Formula	System	Method	Remark	Bulk value of the average out-of-plane cation–anion polar shift [Å]
wurtzite GaN(0001) capacitor with short-circuited Ta(110) electrodes	8 cation planes thick, bcc Ta strained to fit the film, single domain	r2SCAN+rVV10	not checked against measurements	0.64
RhAl/Al0.67Sc0.33N/RhAl stack in short circuit ((0001)-oriented wurtzite film, Rh-terminated (001) electrodes)	8 cation layers, cation-ordered alloy with the minority species in zigzag chains, CsCl-structured RhAl strained into lattice match with the film, sharp-interface monodomain model	r2SCAN+rVV10	not checked against measurements	0.50
short-circuited Hf/wz-Al0.75Sc0.25N/Hf heterostructure with all layers (0001)-oriented	8-cation-layer film, minority cations ordered in zigzag chains, hcp-Hf electrodes strained to the film lattice, monodomain	r2SCAN+rVV10	not checked against measurements	0.55
short-circuited metal-insulator-metal stack of hexagonal wurtzite Al0.67Sc0.33N(0001) with SrO-terminated SrMoO3(001) on both sides	8 cation planes thick, ordered alloy with zigzag chains of the rarer cation, cubic perovskite SrMoO3 strained to fit the film, abrupt single-domain model	r2SCAN+rVV10	not checked against measurements	0.50
Ti/o-Hf0.5Zr0.5O2/Ti stack in short circuit ((111)-oriented Pca2_1 film, (0001)-oriented metal)	thickness: 6 cation planes, alloy: ordered, electrodes: hcp Ti strained to the film, model: abrupt single-domain, P reference: cubic fluorite	r2SCAN+rVV10	not checked against measurements	0.17
shorted MIM structure with iridium-terminated IrAl(001) plates and a (001)-oriented P4mm PbTiO3 insulator	t_FE = 17 cation layers, PbO-terminated, IrAl (CsCl type) strained to the FE lattice, sharp interfaces, single domain	r2SCAN+rVV10	not checked against measurements	0.41
a shorted capacitor of wurtzite AlN (0001) between IrAl(110) electrodes	8 cation planes thick, CsCl-type IrAl strained to fit the film, abrupt single-domain model	r2SCAN+rVV10	not checked against measurements	0.59
orthorhombic (Pca2_1) Hf0.5Zr0.5O2(001) ferroelectric capacitor with Ta-terminated TaN(111) electrodes at zero bias	t_FE = 8 cation layers, ordered cations, B1-TaN strained to the FE lattice, abrupt monodomain model, P vs. cubic fluorite	r2SCAN+rVV10	not checked against measurements	0.29
orthorhombic (Pca2_1) HfO2(001) ferroelectric capacitor with C-terminated TaC(111) electrodes at zero bias	8 cation planes thick, rock-salt TaC strained to fit the film, single domain, polarization counted from cubic fluorite	r2SCAN+rVV10	not checked against measurements	0.29
a shorted capacitor of wurtzite Ga0.67Sc0.33N (0001) between N-ended MoN(0001) electrodes	8 cation planes thick, ordered alloy with zigzag chains of the rarer cation, NiAs-type MoN strained to fit the film, abrupt single-domain model	r2SCAN+rVV10	not checked against measurements	0.58
wurtzite Al0.67Sc0.33N(0001) capacitor with short-circuited Al(111) electrodes	film: 6 cation layers, single domain, alloy ordering: zigzag minority-cation chains, electrodes: FCC Al strained to film, interfaces: abrupt	r2SCAN+rVV10	not checked against measurements	0.50
shorted Hf0.5Zr0.5O2-based FeCAP (Pca21 phase, (001) orientation) with CoSi2(001) electrodes terminated by cobalt	ordered-alloy film of 8 cation layers, fluorite-structure CoSi2 strained to the film lattice, monodomain with sharp interfaces, polarization relative to the cubic fluorite phase	r2SCAN+rVV10	not checked against measurements	0.29
orthorhombic (Pca2_1) HfO2(111) ferroelectric capacitor with Mo-terminated MoN(0001) electrodes at zero bias	thickness 6 cation planes, NiAs-structured MoN strained in plane to the ferroelectric, atomically sharp interfaces, monodomain, polarization with respect to the cubic fluorite phase	r2SCAN+rVV10	not checked against measurements	0.17
KNbO3(001) thin-film capacitor (polar tetragonal P4mm phase) with TiC(001) electrodes at zero bias (short circuit)	17 cation planes thick, ending in NbO2, rock-salt TiC strained to fit the film, abrupt single-domain model	r2SCAN+rVV10	not checked against measurements	0.14
a shorted capacitor of tetragonal (P4mm) PbTiO3 (001) between Pt(001) electrodes	9 cation planes thick, ending in TiO2, fcc Pt strained to fit the film, abrupt single-domain model	r2SCAN+rVV10	not checked against measurements	0.41
wurtzite GaN(0001) sandwiched between short-circuited B-terminated TiB2(0001) electrodes	monodomain ferroelectric 8 cation layers thick, AlB2-type TiB2 constrained to its in-plane lattice, abrupt interfaces	r2SCAN+rVV10	not checked against measurements	0.64
HfO2(001) thin-film capacitor (polar Pca21 phase, SrO-terminated SrVO3(001) electrodes, short-circuited)	8 cation planes thick, cubic perovskite SrVO3 strained to fit the film, abrupt single-domain model, polarization counted from cubic fluorite	r2SCAN+rVV10	not checked against measurements	0.29
TiN/Al0.67Sc0.33N/TiN stack in short circuit ((0001)-oriented wurtzite film, Ti-terminated (111) electrodes)	6 cation layers thick, ordered alloy with minority cations in zigzag chains, rock-salt TiN strained to match the film, abrupt interfaces, single domain	r2SCAN+rVV10	not checked against measurements	0.50
(001)-oriented LaNiO3/P4mm-PbZr0.5Ti0.5O3/LaNiO3 heterostructure with NiO2-terminated electrodes under short-circuit boundary conditions	17 cation planes thick, ending in PbO, ordered alloy, cubic perovskite LaNiO3 strained to fit the film, abrupt single-domain model	r2SCAN+rVV10	not checked against measurements	0.42
shorted MIM structure with iridium-terminated IrAl(001) plates and a (001)-oriented P4mm KNbO3 insulator	t_FE = 17 cation layers, KO-terminated, IrAl (CsCl type) strained to the FE lattice, sharp interfaces, single domain	r2SCAN+rVV10	not checked against measurements	0.14
NbN/GaN/NbN stack in short circuit ((0001)-oriented wurtzite film, Nb-terminated (111) electrodes)	B1-phase NbN strained in plane to the film's lattice parameters, 8 cation layers in the film, monodomain	r2SCAN+rVV10	not checked against measurements	0.64
(001)-oriented SrRuO3/P4mm-BaTiO3/SrRuO3 heterostructure with SrO-terminated electrodes under short-circuit boundary conditions	9 cation planes thick, ending in TiO2, cubic perovskite SrRuO3 strained to fit the film, abrupt single-domain model, polarity named as it started	r2SCAN+rVV10	not checked against measurements	0.14
a shorted capacitor of tetragonal (P4mm) PbTiO3 (001) between Cu(001) electrodes	17 cation planes thick, ending in PbO, fcc Cu strained to fit the film, abrupt single-domain model	r2SCAN+rVV10	not checked against measurements	0.41
short-circuited metal-insulator-metal stack of hexagonal wurtzite AlN(0001) with MoO2-terminated SrMoO3(001) on both sides	8 cation planes thick, cubic perovskite SrMoO3 strained to fit the film, single domain	r2SCAN+rVV10	not checked against measurements	0.59